Calculated properties

We ran r2SCAN+rVV10 on As2 Se5 Zr1 (C2/m, monoclinic) and found that its calculated band gap E_g is 0.3 eV.
When Bi3 Ga1 Te6 (P2₁/m, monoclinic) is calculated with r2SCAN+rVV10, the calculated band gap E_g is 0.0 eV.
When (CH₃Cl)₂(Cl₂) (P2₁/c, monoclinic) is calculated with rev-vdW-DF2, the ΔH_f is -0.3 eV/atom.
When As1 Pt1 Sc1 (F4̄3m, cubic) is calculated with r2SCAN meta-GGA, the ΔH_f is -1.3 eV/atom.
We ran AFQMC on the volume (with the RPA's size correction) on TiGeO4 (Cmmm) and found that its V_0 (AFQMC) is 9.87 Å3/atom, its relative AFQMC correction to the equilibrium volume is -0.1 % and its bulk modulus from auxiliary-field quantum Monte Carlo is 235 GPa.
When the (010) Cu2 O5 Rb3 surface (Cmcm, orthorhombic) is calculated with r2SCAN+U, the surface energy per unit area is 0.1 J m⁻².
When CuMnO2 (C2/c) is calculated with r2SCAN+U, the G-modulus is 44 GPa and the modulus of elasticity is 120 GPa.
We ran r2SCAN meta-GGA on Sn2 Te1 Y2 (Amm2, orthorhombic) and found that its ρ_calc is 6.03 g/cc, its energy relative to competing phases is 275 meV atom⁻¹, its cohesive energy per atom is 4.19 eV/atom and its DOS at the Fermi level is 0.32 per eV per atom.
When Mo4 Se14 Zr3 (P312, trigonal) is calculated with HSE06 hybrid DFT, the calculated E_g^dir is 0.92 eV.
We ran r2SCAN+rVV10 on the (401̄) Cs1 Eu1 F7 Y1 surface (Cm, monoclinic) (remark: may be polar) and found that its surface energy per unit area is 0.5 J m⁻².
We ran r2SCAN meta-GGA on Nb3 Te4 Ti2 (C2/m, monoclinic) and found that its V/N is 22 Å3/atom.
We ran r2SCAN meta-GGA on NbFe2Au7 (P4/mmm) (remark: the magnetic order is undecided) and found that its magnetic moment is 0.7 Bohr magnetons per atom.
We ran r2SCAN meta-GGA on K2CuCo2(SH)S3 (Aem2) and found that its maximum atomic magnetic moment μ_max is 2.19 μB, its saturation magnetisation μ_0M_s is 0.00 T and its energy change from FM to the most stable non-FM ordering is -103 meV per magnetic atom.
When La2 Sb4 Sr3 (P4₁2₁2, tetragonal) is calculated with r2SCAN meta-GGA, the ρ_calc is 5.39 g/cc, the energy relative to competing phases is 32 meV atom⁻¹ and the cohesive energy per atom is 3.97 eV/atom.
When Sr2YbRuO6 (P21/c) is calculated with r2SCAN meta-GGA, the V/N is 13 Å3/atom.
We ran r2SCAN+DMFT at 600 K on Ag1 Cu1 F3 (P1̄, triclinic) and found that its magnetic-ion share of the DMFT DOS at the gap edge where that share is smaller (0 if gapless or if a wide band sets the gap) is 0.00 %.
We ran r2SCAN+U+rVV10 on Cu2 Mo1 O4 (R3̄, rhombohedral) and found that its ρ_calc is 4.99 g/cc and its energy relative to competing phases is 69 meV atom⁻¹.
We ran r2SCAN meta-GGA on In1 Pt2 Y1 (Fm3̄m, cubic) and found that its bulk modulus B_0 is 133 GPa.
When Cu1 In2 O4 (Imma, orthorhombic) is calculated with r2SCAN+U, the magnetic moment is 0.0 Bohr magnetons per atom.
We ran r2SCAN meta-GGA on Co2 Nb1 W1 (P3̄, trigonal) and found that its ΔH_f is 0.0 eV/atom.
When Mg3TeO6 (R-3) is calculated with r2SCAN meta-GGA, the magnetic moment is 0.0 Bohr magnetons per atom.
We ran r2SCAN meta-GGA on B2 In3 Ir12 Ta1 (Pn3̄m, cubic) and found that its bulk modulus B_0 is 281 GPa.
When Ba1 O24 Sr7 Tc4 Ti4 (Pmmm, orthorhombic) is calculated with r2SCAN meta-GGA, the magnetic moment is 0.0 Bohr magnetons per atom.
When La2 Te5 Yb2 (Pnma, orthorhombic) is calculated with r2SCAN+rVV10, the ρ_calc is 7.18 g/cc, the energy relative to competing phases is 29 meV atom⁻¹, the cohesive energy per atom is 4.67 eV/atom and the DOS at the Fermi level is 0.53 per eV per atom.